Within r2SCAN+rVV10, an interfacial O vacancy in the GeO2/Ge(001) model 2 (1.5 Å into the Ge from interface 1, total charge 0, reaction: Ge-Ge + H2O → Ge-OH + H-Ge) (remark: one path at one site in one model; the products have a lower arrangement; not checked against measurements) is found to have an energy of the final state relative to the neutral site alone and H2O in the gas of 0.79 eV.